| Formula | Space group | Case | Functional | Nearest-neighbor distance of Te at the dislocation core, charge state +1 [Å] | Löwdin Q(Te), core site, charge state +1 [e] | Distance from the dislocation core center to the most stable site, q = +1 [Å] | ΔV/V (Voronoi) of its most favorable site in the clean core (q = +1) [%] |
|---|---|---|---|---|---|---|---|
| GaSb | #216 | Te on Sb's site at the Ga core of the 90° Shockley partial, Burgers vector 1/6⟨112⟩, line along ⟨110⟩, glide plane (111), core structure: glide set, with the double-period reconstruction, one defect per 17.3 Å of line | r²SCAN | 2.73 | 0.22 | 1.1 | 2.7 |